Calculated properties

Si0.46Te0.54 glass was studied in r2SCAN with HSE06's shift (remark: a learned potential made the glass), where its n(1550 nm) equals 3.135.
Ge0.33As0.12Se0.55 glass was studied in r2SCAN with HSE06's shift (remark: a learned potential made the glass; this method failed a lab check: Tauc gap, between like materials), where its calculated optical band gap (Tauc) equals 1.25 eV.
Within a learned potential, As0.39Sb0.06Se0.55 glass is found to have a dens. of 4.391 g/cm³, an atomic number density of 33.07 atoms/nm³ and an average coordination number of 2.469.
Within r2SCAN with HSE06's shift, Ge0.32Se0.32S0.36 glass (remark: a learned potential made the glass) is found to have a n(1550 nm) of 2.212.
amorphous Zr46La21Si17Ba16 oxide was studied in r2SCAN meta-GGA (remark: a learned potential made the glass), where its ε(0) equals 18.0.
Within r2SCAN meta-GGA, amorphous Co53Hf18Ni17Fe12 (remark: a learned potential made the glass) is found to have a dens. of 10.45 g/cm³, a mean bond length ⟨d⟩ of 2.621 Å and a ΔE_form of -0.0870 eV per atom.
Within r2SCAN with HSE06's shift, silicon lanthanum aluminum oxynitride glass (La/(Si+La+Al) = 0.3, Al/(Si+La+Al) = 0.05, N/(N+O) = 0.19) (remark: a learned potential made the glass) is found to have a n(633 nm) of 1.795.
Within r2SCAN meta-GGA, amorphous Si60Al28La12 oxide (remark: a learned potential made the glass) is found to have an energy of formation per atom of -3.07 eV per atom.
Within r2SCAN+rVV10, amorphous Si59B24Zr17 oxide (remark: a learned potential made the glass) is found to have a dens. of 2.627 g/cm³, a Young's modulus E of 55.1 GPa, a mean coordination of the cations of 4.01, a mean bond length ⟨d⟩ of 1.674 Å and a ΔE_form of -2.97 eV per atom.
amorphous Fe74Si16Ta10 was studied in r2SCAN meta-GGA (remark: a learned potential made the glass), where its dens. equals 8.496 g/cm³, its average coordination number equals 12.5, its mean bond length ⟨d⟩ equals 2.614 Å and its ΔE_form equals -0.0321 eV per atom.
Within r2SCAN with HSE06's shift, Sn0.29In0.28Zn0.25Ga0.18O1.52 glass (remark: a learned potential made the glass) is found to have a n(633 nm) of 2.057.
Within r2SCAN with HSE06's shift, silicon aluminum oxynitride glass (Al/(Si+Al) = 0.1, N/(N+O) = 0.33) (remark: a learned potential made the glass) is found to have a calculated optical band gap (Tauc) of 5.89 eV and a n(633 nm) of 1.687.
amorphous Co81Zr11P8 was studied in r2SCAN meta-GGA (remark: a learned potential made the glass), where its dens. equals 8.229 g/cm³, its average coordination number equals 12.3, its mean bond length ⟨d⟩ equals 2.577 Å and its ΔE_form equals -0.0940 eV per atom.
Within r2SCAN meta-GGA, Si0.55P0.3Ti0.15O2.15 glass (remark: a learned potential made the glass) is found to have an ε(0) of 5.40.
Si0.75P0.1B0.09Y0.06O1.975 glass was studied in r2SCAN+rVV10 (remark: a learned potential made the glass), where its dens. equals 2.422 g/cm³, its Young's modulus E equals 62.0 GPa, its mean coordination of the cations equals 4.03, its mean bond length ⟨d⟩ equals 1.648 Å and its ΔE_form equals -2.89 eV per atom.
Within r2SCAN with HSE06's shift, amorphous Hf74Ti26 oxide (remark: a learned potential made the glass) is found to have a calculated optical band gap (Tauc) of 4.23 eV and a n(633 nm) of 2.184.
Within r2SCAN with HSE06's shift, Si0.5Al0.28Mg0.13Ti0.09O1.73 glass (remark: a learned potential made the glass) is found to have a n(633 nm) of 1.600.
Within r2SCAN+rVV10, Al0.7Mg0.24Y0.06O1.38 glass (remark: a learned potential made the glass) is found to have a dens. of 3.237 g/cm³, a Young's modulus E of 145 GPa, a mean coordination of the cations of 4.74, a mean bond length ⟨d⟩ of 1.906 Å and a ΔE_form of -3.21 eV per atom.
Sn0.65Al0.26Mg0.09O1.78 glass was studied in r2SCAN+rVV10 (remark: a learned potential made the glass), where its dens. equals 5.751 g/cm³, its Young's modulus E equals 145 GPa, its mean coordination of the cations equals 5.56, its mean bond length ⟨d⟩ equals 2.013 Å and its ΔE_form equals -2.17 eV per atom.
As0.42Sb0.06Se0.52 glass was studied in r2SCAN with HSE06's shift (remark: a learned potential made the glass), where its n(1550 nm) equals 3.015.
Al0.72Sr0.17Si0.11O1.47 glass was studied in r2SCAN meta-GGA (remark: a learned potential made the glass), where its ε(0) equals 8.78.
Within r2SCAN with HSE06's shift, Ge0.14As0.23Te0.23S0.4 glass (remark: a learned potential made the glass; this method failed a lab check: Tauc gap, between like materials) is found to have a calculated optical band gap (Tauc) of 1.29 eV.
amorphous Ta77Zn23 oxide was studied in r2SCAN meta-GGA (remark: a learned potential made the glass), where its ε(0) equals 19.5.
amorphous Si93N7 at 2.264 g/cm³ was studied in r2SCAN+rVV10 (remark: a learned potential made the glass), where its Young's modulus E equals 115 GPa, its mean bond length ⟨d⟩ equals 2.310 Å, its ΔE_form equals 0.148 eV per atom and its pressure (p) equals -1.9 GPa.
Within r2SCAN meta-GGA, Ge0.07W0.05Te0.88O2.05 glass (remark: a learned potential made the glass) is found to have an ε(0) of 22.9.
Within r2SCAN+rVV10, Si0.69Y0.31O1.845 glass (remark: a learned potential made the glass) is found to have a dens. of 3.194 g/cm³, a Young's modulus E of 77.8 GPa, a mean coordination of the cations of 4.69, a mean bond length ⟨d⟩ of 1.901 Å and a ΔE_form of -3.23 eV per atom.
Within r2SCAN+rVV10, silicon calcium oxynitride glass (Ca/(Si+Ca) = 0.37, N/(N+O) = 0.45) (remark: a learned potential made the glass) is found to have a dens. of 2.894 g/cm³, a Young's modulus E of 112 GPa, a mean coordination of the cations of 4.79, a mean bond length ⟨d⟩ of 2.057 Å and a ΔE_form of -2.29 eV per atom.
Si0.81Sr0.19O1.81 glass was studied in r2SCAN+rVV10 (remark: a learned potential made the glass), where its dens. equals 2.789 g/cm³, its Young's modulus E equals 64.6 GPa, its mean coordination of the cations equals 4.50, its mean bond length ⟨d⟩ equals 1.904 Å and its ΔE_form equals -3.05 eV per atom.
silicon magnesium zirconium oxynitride glass (Mg/(Si+Mg+Zr) = 0.37, Zr/(Si+Mg+Zr) = 0.05, N/(N+O) = 0.22) was studied in r2SCAN with HSE06's shift (remark: a learned potential made the glass), where its calculated optical band gap (Tauc) equals 4.58 eV and its n(633 nm) equals 1.715.
Within r2SCAN+rVV10, Hf0.62Al0.32Nb0.06O1.87 glass (remark: a learned potential made the glass) is found to have a dens. of 7.484 g/cm³, a Young's modulus E of 152 GPa, a mean coordination of the cations of 5.80, a mean bond length ⟨d⟩ of 2.022 Å and a ΔE_form of -3.51 eV per atom.
Ge0.44As0.08Te0.24Se0.24 glass was studied in r2SCAN with HSE06's shift (remark: a learned potential made the glass; this method failed a lab check: Tauc gap, between like materials), where its calculated optical band gap (Tauc) equals 0.603 eV.
Within r2SCAN with HSE06's shift, Si-H-N glass (39 at.% H and 17 at.% N, balance Si, density 2.139 g/cm³) (remark: a learned potential made the glass; this method failed a lab check: refractive index) is found to have a n(633 nm) of 2.637.